Task: estimate the PBE+D3(BJ) result for barium dichloride (P-3m1).
Answer: calculated density 3.287 g/cm^3, mean nearest-neighbour distance 3.070 angstrom, cell length a 4.756 angstrom, c 5.369 angstrom and shortest Ba–X distance (X any atom) 3.070 angstrom
Measurements on BaCl2 (Pnma) find a density of 3.86 g/cm³ (anhydrous).

Task: estimate the CHGNet 0.3.0 (machine-learned potential) result for zinc-blende cadmium(II) telluride (F-43m).
Answer: longitudinal sound velocity v_l (polycrystalline) 2.355 km/s, polycrystalline shear wave velocity 0.653 km/s and elastic Debye temperature θ_D 66.88 K
When CdTe (F-43m) is measured, the longitudinal speed of sound is 3.4 km/s (zincblende, 300 K), the transverse speed of sound is 1.7 km/s (zincblende, 300 K) and the Debye temperature is 160 K (zincblende, calorimetric, low-temperature limit).

Q: What does MACE-MPA-0 (machine-learned potential) give for CaSnTi2O6 (Amm2)?
A: The lowest optical-branch frequency at the BZ center (negative for an imaginary mode) is 101.1 cm^-1.

Task: estimate the PBE result for RbCuScN2 (P-4m2).
Answer: DOS within ~0.2 eV of E_F 0.530 states/eV per atom, spin polarisation in the vicinity of the Fermi level 21.83 % and largest single-site spin moment (m_max) 0.227 μB